Ir(100) with adsorbed CH3C(O)2CHC(CH3)O by RPBE//rev-vdW-DF2 (remark: the same calculation in rev-vdW-DF2 missed its lab check) → formation energy E_f with respect to gaseous CH4, H2O and H2 7.28 eV
interstitial Cl in amorphous In-Ga-Zn oxide (In:Ga:Zn = 1:4:1), at a site where it rests at charge -1 as a chloride ion, with Cl bonded to Zn at 2.24 Å, Zn at 2.50 Å, Fermi level at the conduction band minimum, against ½Cl2 by HSE06 (relaxed in HSE06) (remark: a learned potential made the glass; not checked against measurements; one site in one model) → formation energy in charge state -1 -1.76 eV
SiH2Cl on Co/Si-terminated CoSi(100) with preadsorbed Cp (1.9 nm⁻²), 1.56 nm² cell by RPBE//rev-vdW-DF2 (remark: the same calculation in rev-vdW-DF2 missed its lab check on clean surfaces) → formation energy E_f with respect to gaseous SiH4, HCl and H2 -1.43 eV
CH3CHOH* on Rh(111) with C5H5 preadsorbed at 1.9 nm⁻², 1.57 nm² cell by RPBE//rev-vdW-DF2 (remark: the same calculation in rev-vdW-DF2 missed its lab check on clean surfaces) → formation energy E_f with respect to gaseous CH4, H2O and H2 2.71 eV